formula & system & method & remark & binding energy of S relative to a free S atom (positive if bound), charge state 0 before and after binding [eV] & energy cost of removing the bound S as a free atom with the Fermi energy at the valence band edge E$_v$ of Si$_{0.5}$Ge$_{0.5}$ [eV] & energy cost of removing the bound S as a free atom with E$_F$ at mid-gap of Si$_{0.5}$Ge$_{0.5}$ [eV] & S binding energy E$_b$ (free-atom reference, positive if bound, E$_F$ at the Si$_{0.5}$Ge$_{0.5}$ CBM) [eV] \\
\hline
O vacancy with added S near the interface of SiO$_2$ on Si$_{0.5}$Ge$_{0.5}$(001) strained to Si & depth in Si$_{0.5}$Ge$_{0.5}$ = 0.3 Å, relative to interface 1 & HISS & one site in one model; not checked against measurements & 4.89 & 4.89 & 4.89 & 4.89 \\